DFT results

r2SCAN run on Ti₆CN₂ [P4₂/mnm, no. 136], dilute limit of Nb doping finished: solution energy of Nb = 0.41 eV, ΔH_sol(Nb) at saturation = 0.41 eV, Nb-induced volume change per dopant atom = 2.1 Å3